| Formula | Case | Method | Remark | Area-normalized count of Mo–O bonds linking electrode and oxide [per nm²] | Mean Mo–O bond distance between electrode and oxide [Å] | Area-normalized count of Mo–Si bonds linking electrode and oxide [per nm²] | Mean Mo–Si bond distance between electrode and oxide [Å] |
|---|---|---|---|---|---|---|---|
| O-enriched Mo(110)/a-SiO2/Mo(110) stack (+1.8 O/nm²) | interface ID: 1 | r²SCAN | one small model of the interface | 13.4 | 2.19 | 4.5 | 2.70 |